Calculations on L10 FeNi (space group P4/mmm) (-3% uniaxial strain along [110]) with DFT (PBEsol) yield a ⟨ε⊥⟩ of 1.220 %. With DFT (PBEsol), we obtain for Ba2BiTaO6 (space group R-3) (-1% uniaxial strain along [0001]) a ⟨ε⊥⟩ of 0.285 %. Calculations on RuCo2Si6 (space group P-3m1, no. 164) (uniaxial strain ε = +3% along [0001]) with DFT (PBEsol) yield a ⟨ε⊥⟩ of -1.112 %. Calculations on Ni5Cu3In4 (space group P3m1) (-2% uniaxial strain along [0001]) with DFT (PBEsol) yield a ⟨ε⊥⟩ of 0.498 %. Calculations on CuAu-ordered InGaSb2 (uniaxial strain ε = +2% along [110]) with DFT (PBEsol) yield a ⟨ε⊥⟩ of -0.666 %. With r2SCAN meta-GGA, we obtain for In2GaAlSb4 (space group P-4m2, no. 115) (uniaxial strain ε = +3% along [001]) a ⟨ε⊥⟩ of -0.951 %. Calculations on TaGeSi (space group I4mm, no. 107) (uniaxial strain ε = -2% along [110]) with DFT (PBE) yield a ⟨ε⊥⟩ of 0.247 %. With r2SCAN meta-GGA, we obtain for TaNb4VN6 (space group P-6, no. 174) (uniaxial strain ε = +1% along [1-100]) a ⟨ε⊥⟩ of -0.253 %. With DFT (PBE), we obtain for MgZnO2 (space group R-3m, no. 166) (uniaxial strain ε = +4.5% along [0001]) a ⟨ε⊥⟩ of -0.873 %. Calculations on PbCaSb4O12 (space group P-31m, no. 162) (uniaxial strain ε = -1% along [1-100]) with DFT (PBEsol) yield a ⟨ε⊥⟩ of 0.371 %. Calculations on tetragonal molybdenum monoboride (uniaxial strain ε = -1% along [110]) with DFT (PBEsol) yield a ⟨ε⊥⟩ of 0.215 %. With DFT (PBEsol), we obtain for MnPdTe2 (space group P-3m1, no. 164) (uniaxial strain ε = -0.5% along [0001]) a ⟨ε⊥⟩ of 0.205 %. Calculations on chalcopyrite MgSiN2 (space group I-42d) (-1.5% uniaxial strain along [110]) with DFT (PBE) yield a ⟨ε⊥⟩ of 0.527 %. With DFT (PBE), we obtain for AuCuSnBi (space group P2/m, no. 10) (uniaxial strain ε = +1.6% along [010]) (remark: doubtful) a ⟨ε⊥⟩ of -0.597 %. Calculations on Zr3CN2 (space group P-3m1) (+0.75% uniaxial strain along [1-100]) with DFT (PBEsol) yield a ⟨ε⊥⟩ of -0.180 %. With DFT (PBEsol), we obtain for NaZn2Ge2 (space group I4/mmm) (+1% uniaxial strain along [001]) a ⟨ε⊥⟩ of -0.241 %. With DFT (PBE), we obtain for BaSrHf2O6 (space group P4/mmm, no. 123) (uniaxial strain ε = +2% along [010]) a ⟨ε⊥⟩ of -0.483 %. Calculations on PbLaScO4 (space group I4mm, no. 107) (uniaxial strain ε = +3% along [001]) with DFT (PBEsol) yield a ⟨ε⊥⟩ of -1.199 %. Calculations on cassiterite (tin(IV) oxide) (uniaxial strain ε = +1.5% along [001]) with DFT (PBE) yield a ⟨ε⊥⟩ of -0.541 %. Calculations on defect chalcopyrite mercury gallium sulfide (space group I-4, no. 82) (uniaxial strain ε = +2% along [001]) with DFT (PBEsol) yield a ⟨ε⊥⟩ of -0.758 %. With rev-vdW-DF2, we obtain for h-BN (space group P63/mmc) (-0.8% uniaxial strain along [1-100]) a ⟨ε⊥⟩ of 0.068 %. Calculations on MgSnCSe (space group R3m, no. 160) (uniaxial strain ε = -2.4% along [11-20]) with DFT (PBEsol) yield a ⟨ε⊥⟩ of 0.690 %. Calculations on 1T-stannic selenide (space group P-3m1, no. 164) (uniaxial strain ε = +0.5% along [1-100]) with PBE+D3(BJ) yield a ⟨ε⊥⟩ of -0.156 %. With DFT (PBE), we obtain for tetragonal tungsten silicide (uniaxial strain ε = -2.4% along [001]) a ⟨ε⊥⟩ of 0.434 %.